First-principles data

At the r2SCAN and r2SCAN+rVV10 level, Be1 Te2 Zn1 (space group Pna2$_1$) (remark: signs depend on the cell's orientation) shows a r33 (electronic contribution) of 2.50 pm/V, a r23 (electronic contribution) of -0.86 pm/V, a r42 (electronic contribution) of -0.85 pm/V, a r51 (electronic contribution) of -0.78 pm/V and a r13 (electronic contribution) of -0.80 pm/V. At the r²SCAN level, Ca1 Cu2 Ge1 S4 (space group I$\bar{4}$2m) (remark: signs depend on the cell's orientation) shows a r41 (electronic contribution) of 1.67 pm/V and a r63 (electronic contribution) of 1.61 pm/V. At the r²SCAN level, Ga2 S1 Se2 (space group Cc) (remark: signs depend on the cell's orientation) shows a r33 (electronic contribution) of 2.23 pm/V, a r13 (electronic contribution) of -1.48 pm/V, a r51 (electronic contribution) of -1.41 pm/V, a r42 (electronic contribution) of -1.13 pm/V, a r11 (electronic contribution) of 0.66 pm/V and a r53 (electronic contribution) of 0.81 pm/V. At the r2SCAN and r2SCAN+rVV10 level, Al2Se2S (space group Imm2) (remark: signs depend on the cell's orientation) shows a r51 (electronic contribution) of 1.30 pm/V, a r23 (electronic contribution) of -1.57 pm/V, a r42 (electronic contribution) of -1.60 pm/V, a r13 (electronic contribution) of 1.24 pm/V and a r33 (electronic contribution) of 0.51 pm/V. At the r²SCAN level, Al1 Cu1 Se1 Te1 (space group Cc) (remark: signs depend on the cell's orientation) shows a r42 (electronic contribution) of -1.09 pm/V, a r51 (electronic contribution) of 1.02 pm/V, a r23 (electronic contribution) of -1.10 pm/V, a r13 (electronic contribution) of 1.03 pm/V, a r53 (electronic contribution) of 0.74 pm/V and a r31 (electronic contribution) of 0.74 pm/V. At the r²SCAN level, Ag1 Al1 Cd2 S4 (space group I$\bar{4}$2m) (remark: signs depend on the cell's orientation) shows a r41 (electronic contribution) of 1.23 pm/V and a r63 (electronic contribution) of 1.19 pm/V. According to r²SCAN, CaZn(AsO4)(OH) (space group P212121) (remark: signs depend on the cell's orientation) has a r41 (electronic contribution) of 0.13 pm/V, a r52 (electronic contribution) of 0.13 pm/V and a r63 (electronic contribution) of 0.13 pm/V. According to r2SCAN and r2SCAN+rVV10, As1 Hg1 P1 (space group P3m1) (remark: signs depend on the cell's orientation) has a r33 (electronic contribution) of 2.41 pm/V, a r13 (electronic contribution) of -0.53 pm/V, a r22 (electronic contribution) of -0.67 pm/V and a r51 (electronic contribution) of -0.75 pm/V. At the r2SCAN and r2SCAN+rVV10 level, InPSeS3 (space group P1) (remark: signs depend on the cell's orientation) shows a r52 (electronic contribution) of 3.20 pm/V, a r41 (electronic contribution) of 3.29 pm/V, a r63 (electronic contribution) of 3.39 pm/V, a r13 (electronic contribution) of 3.42 pm/V, a r23 (electronic contribution) of -3.36 pm/V and a r51 (electronic contribution) of 3.26 pm/V. According to r²SCAN, B10 H10 Li2 (space group P6$_4$22) (remark: signs depend on the cell's orientation) has a r41 (electronic contribution) of 0.00 pm/V. At the r2SCAN and r2SCAN+rVV10 level, gamma-Sr$_2$GeSe$_4$ (remark: signs depend on the cell's orientation) shows a r42 (electronic contribution) of 3.31 pm/V, a r23 (electronic contribution) of 3.54 pm/V, a r51 (electronic contribution) of -2.70 pm/V, a r13 (electronic contribution) of -2.80 pm/V and a r33 (electronic contribution) of 1.15 pm/V. At the r²SCAN level, Al4 Ba1 O7 (space group Pmn2$_1$) (remark: signs depend on the cell's orientation) shows a r33 (electronic contribution) of 0.06 pm/V, a r13 (electronic contribution) of 0.02 pm/V, a r23 (electronic contribution) of -0.08 pm/V, a r51 (electronic contribution) of 0.02 pm/V and a r42 (electronic contribution) of -0.08 pm/V.